{"formula": "lanthanum manganese silicide (LaMn9Si4)", "sg": "No. 140", "xc": "DFT (r2SCAN)", "net magnetization [μB/atom]": 0.00}
{"formula": "Ba-Mg-Ag compound Ba8MgAg2", "sg": "No. 8", "xc": "DFT (r2SCAN)", "net magnetization [μB/atom]": 0.02}
{"formula": "La-Co-Ni compound LaCo2Ni3", "sg": "No. 51", "xc": "DFT (r2SCAN)", "net magnetization [μB/atom]": 0.71}
{"formula": "Ba8Fe3N8", "sg": "C2/m", "xc": "DFT (r2SCAN)", "net magnetization [μB/atom]": 0.00}